## gas-phase H2S activation by RhH(CO)3 through oxidative addition to yield RhH2(SH)(CO)3
ωB97M-V//ωB97X-D3(BJ) results
remark: this method missed its lab check on transition metals' reaction enthalpies; the path may end in a higher isomer of the product
ΔH_rxn at 298 K: -11.8 kJ/mol
Δ_rG(100 °C, 1 bar): 46.3 kJ/mol
Δ_rG(200 °C, 1 bar): 62.1 kJ/mol
Δ_rG(300 °C, 1 bar): 77.9 kJ/mol
Δ_rG(400 °C, 1 bar): 93.5 kJ/mol

## gas-phase oxidative addition of CH3CH2I to (acetylacetonato)(1,5-cyclooctadiene)rhodium, giving Rh(C2H5)(acac)(cod)I, acac: acetylacetonate, cod: 1,5-cyclooctadiene
PBE0-D3(BJ)//ωB97X-D3(BJ) results
remark: the same calculation in ωB97M-V missed its lab check on transition metals' reaction enthalpies
ΔH_rxn at 298 K: 17.2 kJ/mol

## the gas-phase protolysis MoOCl3F + HF → MoOCl2F2 + HCl
ωB97M-V//ωB97X-D3(BJ) results
remark: this method missed its lab check on transition metals' reaction enthalpies
ΔH_rxn at 298 K: -22.8 kJ/mol
Δ_rG(100 °C, 1 bar): -21.4 kJ/mol
Δ_rG(200 °C, 1 bar): -21.0 kJ/mol
Δ_rG(300 °C, 1 bar): -20.5 kJ/mol
Δ_rG(400 °C, 1 bar): -20.1 kJ/mol

## the gas-phase protolysis GeCl4 + PH3 → GeCl3PH2 + HCl
ωB97M-V//ωB97X-D3(BJ) results
ΔH_rxn at 298 K: 27.3 kJ/mol
Δ_rG(100 °C, 1 bar): 21.0 kJ/mol
Δ_rG(200 °C, 1 bar): 19.3 kJ/mol
Δ_rG(300 °C, 1 bar): 17.5 kJ/mol
Δ_rG(400 °C, 1 bar): 15.6 kJ/mol

## gas-phase ligand-exchange reaction WH3(O)F + AlH3 → WH4(O) + AlH2F
ωB97M-V//ωB97X-D3(BJ) results
remark: not checked against measurements
ΔH_rxn at 298 K: 9.0 kJ/mol
Δ_rG(100 °C, 1 bar): 2.4 kJ/mol
Δ_rG(200 °C, 1 bar): 0.7 kJ/mol
Δ_rG(300 °C, 1 bar): -1.0 kJ/mol
Δ_rG(400 °C, 1 bar): -2.7 kJ/mol

## gas-phase ligand-exchange reaction HfI4 + GeH4 → HfHI3 + GeH3I
r²SCAN-D4//ωB97X-D3(BJ) results
remark: not checked against measurements
ΔH_rxn at 298 K: 117.9 kJ/mol

## the gas-phase ligand exchange Cu(hfac)(vtms) + BH3 → CuH(vtms) + BH2OC(CF3)(CHC(CF3)(O)), hfac: hexafluoroacetylacetonate, vtms: vinyltrimethylsilane, SiC5H12
r²SCAN-D4//ωB97X-D3(BJ) results
remark: not checked against measurements
ΔH_rxn at 298 K: 32.4 kJ/mol

## gas-phase reaction SiF(OCH3)3 + HF → SiF2(OCH3)2 + CH3OH
PBE0-D3(BJ)//ωB97X-D3(BJ) results
ΔH_rxn at 298 K: -33.3 kJ/mol

## the gas-phase protolysis TaH2Cp2(OH) + H2O → TaHCp2(OH)2 + H2
ωB97M-V//ωB97X-D3(BJ) results
remark: this method missed its lab check on transition metals' reaction enthalpies
ΔH_rxn at 298 K: -45.7 kJ/mol
Δ_rG(100 °C, 1 bar): -34.1 kJ/mol
Δ_rG(200 °C, 1 bar): -31.2 kJ/mol
Δ_rG(300 °C, 1 bar): -28.6 kJ/mol
Δ_rG(400 °C, 1 bar): -26.2 kJ/mol

## gas-phase ligand-exchange reaction Ti(CH3)Cl3 + SiH2I2 → Ti(CH3)Cl2I + SiH2ClI
r²SCAN-D4//ωB97X-D3(BJ) results
remark: not checked against measurements
ΔH_rxn at 298 K: -0.1 kJ/mol

## gas-phase ligand-exchange reaction Ti(CH3)3F + Al(CH3)3 → Ti(CH3)4 + Al(CH3)2F
PBE0-D3(BJ)//ωB97X-D3(BJ) results
remark: not checked against measurements
ΔH_rxn at 298 K: 33.7 kJ/mol

## gas-phase ligand-exchange reaction HfF4 + GeH4 → HfHF3 + GeH3F
PW6B95-D3(BJ)//ωB97X-D3(BJ) results
remark: not checked against measurements
ΔH_rxn at 298 K: 159.4 kJ/mol